{"formula": "clean TiC(100) versus amorphous SiO2 with a surface OH density of 4.1 per nm²", "case": "initial uptake of HfCl4 after the inhibitor (dimethylamino)trimethylsilane (100 Pa; a full layer wherever it stays), partial pressure of the precursor: 10 Pa", "xc": "transition-state theory on rev-vdW-DF2//r²SCAN+rVV10 (no better than guessing on published processes)", "remark": "this method missed its lab check on sticking probabilities; first steps on ideal surfaces, not a film's selectivity; one patch of a glass that a learned potential made; the slab has a lower form; this approach missed its lab check on selectivity; uptake on SiO2 may be too high; uptake on TiC(100) may be too high", "orders of magnitude in uptake-rate ratio, TiC(100) over SiO2, at 150 °C": 16.5, "orders of magnitude in uptake-rate ratio, TiC(100) over SiO2, at 250 °C": 14.3}